Simulation summary

crystal & method & carbon-chlorine distance in the activated complex (bond being broken) [Å] & ν$_{imag}$ of the transition state (magnitude, slab frozen) [cm-1] & net adsorbate charge at the transition state from Bader analysis [e] & ZPE correction to the forward barrier [eV] \\
\hline
decomposition of chemisorbed or physisorbed CH$_{3}$Cl to surface-bound CH$_{3}$ and Cl on Al/Ni-terminated NiAl(110) & rev-vdW-DF2 & 2.53 & 218 & -0.55 & -0.13 \\
CH$_{3}$Cl(ads) → CH$_{3}$(ads) + Cl(ads) on hexagonal MoSi$_{2}$(10-11) (Si termination) & rev-vdW-DF2 & 2.31 & 438 & -0.29 & -0.05 \\
dissociation of CH$_{3}$Cl* into CH$_{3}$* and Cl* on the Si-terminated HfSi(210) surface (lattice parameters b < c < a) & rev-vdW-DF2 & 2.39 & 326 & -0.45 & -0.09 \\
surface reaction CH$_{3}$Cl_ads → CH$_{3}$_ads + Cl_ads on single-crystal Co(0001) & rev-vdW-DF2 & 2.46 & 201 & -0.35 & -0.12 \\